DFT results

formula; symmetry; system; functional; result; lab value
α-strontium bromide; -; -; r²SCAN; "ρ 4.20 g/cm^3; energy relative to competing phases -829 meV/atom; atomisation energy per atom 3.91 eV/atom"; density = 4.22 g/cm³ (288 to 298 K), cohesive energy = 3.83 eV per atom (heats of formation)
GaCuCs4Te4; P-42m; -; r2SCAN+rVV10; "ρ 4.74 g/cm^3; energy relative to competing phases 51 meV/atom; atomisation energy per atom 2.97 eV/atom"; -
GaGe3N5; Pnma; -; r²SCAN; "ρ 5.34 g/cm^3; energy relative to competing phases 80 meV/atom; atomisation energy per atom 4.46 eV/atom"; -
IrBi4O9; P1; -; r²SCAN; "ρ 9.39 g/cm^3; energy relative to competing phases 52 meV/atom; atomisation energy per atom 4.09 eV/atom"; -
Bi2GeSe5; P-3m1; -; r2SCAN+rVV10; "ρ 6.36 g/cm^3; energy relative to competing phases 160 meV/atom; atomisation energy per atom 3.06 eV/atom; D(E_F) 0.17 per eV per atom"; -
NiCoGe; Pnma; -; r²SCAN; "ρ 9.07 g/cm^3; energy relative to competing phases 43 meV/atom; atomisation energy per atom 4.55 eV/atom; D(E_F) 0.47 per eV per atom"; -
FeZrO4; P21/c; -; r2SCAN+U; "ρ 5.33 g/cm^3; energy relative to competing phases 98 meV/atom"; -
Fe4MgO5; C222_1; -; r2SCAN+U; "ρ 4.63 g/cm^3; energy relative to competing phases 57 meV/atom"; -
PtLa2Ge2; I4_1md; -; PBEsol; "ρ 8.58 g/cm^3; D(E_F) 0.81 per eV per atom"; -
CuAgCaCl4; P2_1/c; -; r²SCAN; "ρ 3.43 g/cm^3; energy relative to competing phases 46 meV/atom; atomisation energy per atom 3.49 eV/atom"; -
In2CuGeO6; P2_1; -; r²SCAN; "ρ 6.68 g/cm^3; energy relative to competing phases 23 meV/atom; atomisation energy per atom 4.57 eV/atom"; -
HfCu2O3; C2/c; -; r²SCAN; "ρ 7.55 g/cm^3; energy relative to competing phases 186 meV/atom; atomisation energy per atom 5.75 eV/atom"; -
Ta2BiS7; P2_1/m; -; r2SCAN+rVV10; "ρ 6.13 g/cm^3; energy relative to competing phases 77 meV/atom; atomisation energy per atom 4.87 eV/atom; D(E_F) 0.29 per eV per atom"; -
Cu2Se3; Pbam; no spin; r2SCAN+rVV10; "ρ 5.89 g/cm^3; atomisation energy per atom 3.41 eV/atom; D(E_F) 0.463 per eV per atom"; -
GeSe2S; P2_1/c; -; r²SCAN; "ρ 3.96 g/cm^3; energy relative to competing phases 37 meV/atom; atomisation energy per atom 3.20 eV/atom"; -
Ga3Co2MnGe2; R-3m; -; r²SCAN; "ρ 7.43 g/cm^3; energy relative to competing phases 141 meV/atom; atomisation energy per atom 3.66 eV/atom; D(E_F) 0.47 per eV per atom"; -